Q: What does PBEsol give for ordered AlP₀.₅As₀.₅ in Pmc2₁ (+1% strain applied along the [100] axis)?
A: The atomic volume is 21.8 Å3/atom.

Task: estimate the HSE06 result for PbTi₃ in Cmcm.
Answer: heat of formation -0.09 eV/atom

Task: estimate the PET-OMAD-S (machine-learned potential) result for Ca₂PbSe₃ in P3̄m1.
Answer: atomic volume 26.5 Å3/atom

Q: What does PET-OMAD-S (machine-learned potential) give for Ag₃W in Pmmm?
A: The atomic volume is 16.2 Å3/atom.

Task: estimate the rVV10 result for In₂Mg₂S₂Se₃ in P3̄m1.
Answer: bulk modulus K 38 GPa

Q: What does PBEsol give for Nb₂Ru₃Sc in P4/mmm?
A: The theoretical density is 9.470 g/cc, the mean nearest-neighbour distance is 2.705 Å, the cell parameter a is 3.145 Å, the lattice parameter c is 9.464 Å and the average Sc-site bond length (14 nearest neighbors) is 2.932 Å.

Task: estimate the r²SCAN result for Cl₂H₄LuS₄Y in Pm.
Answer: average distance between Lu and its 8 nearest neighbours 2.799 Å and average distance between Y and its 8 nearest neighbours 2.835 Å

Q: What does HISS give for AuCuCl6 in R-3?
A: The theoretical smallest direct gap is 1.432 eV and the hole effective mass (harmonic mean over directions) is 0.788 m₀.

Task: estimate the LDA result for Nb₃O₁₀V in Pm (remark: doubtful: it includes the strain energy of another functional's geometry).
Answer: formation energy referenced to the P21/m phases of V₂O₅ and Nb₂O₅ 29.48 meV atom⁻¹

Task: estimate the revTPSS result for AsGeNa in P6₃mc.
Answer: atomic volume 23.6 Å3/atom

Task: estimate the PBEsol result for Al₃InP₂Sb₂ in R3m (+1.5% biaxial strain in (0001), no Poisson relaxation).
Answer: frequency of the lowest Γ-point optical mode (negative values denote imaginary frequencies) 41.82 cm^-1

Q: What does optPBE-vdW give for HSY in P6₃/mmc?
A: The theoretical smallest direct gap is 2.221 eV.

Task: estimate the PBEsol result for AlSeTi in P4/nmm (at the lattice parameters of ZrAlSe).
Answer: frequency of the lowest Γ-point optical mode (negative values denote imaginary frequencies) 63.21 cm^-1

Q: What does r²SCAN give for NiAs-type AlP in P63/mmc?
A: The theoretical band-gap energy is 0.00 eV.
Experimentally, AlP (F-43m) has a band gap of 2.52 eV.

Task: estimate the WC result for BiNaSe₂ in R3̄m.
Answer: theoretical band-gap energy 1.00 eV

Q: What does r²SCAN give for TaWTi in Amm2 (on the lattice of TaWMo)?
A: The mean nearest-neighbour distance is 2.741 Å and the average Ti-site bond length (8 nearest neighbors) is 2.792 Å.

Task: estimate the PBEsol result for Al₃BN₂P₂ in P3m1.
Answer: Debye temperature Θ_D from the average sound velocity 706.3 K

Task: estimate the rVV10 result for PtS₂SeSn in C2/m (-0.75% isotropic strain within the (010) plane).
Answer: atomic volume 25.0 Å3/atom

Task: estimate the PBEsol result for YAgTe2 in C2/m (remark: doubtful: it relaxed to a cell whose proportions differ from the given one's by over 8%).
Answer: frequency of the lowest Γ-point optical mode (negative values denote imaginary frequencies) 61.16 cm^-1, orientationally averaged electronic relative permittivity ε_r,∞ 16.00 and static refractive index n(0) averaged over directions 4.000

Task: estimate the r²SCAN+D3(BJ)-ATM result for InO₈Sc₃Zn₂ in R3̄m.
Answer: frequency of the lowest Γ-point optical mode (negative values denote imaginary frequencies) 96.16 cm^-1, orientationally averaged electronic relative permittivity ε_r,∞ 4.119, static refractive index n(0) averaged over directions 2.030 and double refraction (n_e − n_o) -0.012

Task: estimate the r²SCAN result for Al₃BiInP₃ in P3m1 (under 4.5 GPa).
Answer: atomic volume 23.0 Å3/atom

Q: What does MACE-MPA-0 (machine-learned potential) give for Pt₇Sc in Fm3̄m?
A: The atomic volume is 15.9 Å3/atom.

Q: What does r²SCAN give for ordered Zr₀.₅Ti₀.₅Zn₂ in F4̄3m (+2.25% biaxial strain in (001), no Poisson relaxation)?
A: The theoretical band-gap energy is 0.00 eV.

Task: estimate the r²SCAN result for Cu5Sn in C2/m.
Answer: average Cu-site bond length (12 nearest neighbors) 2.647 Å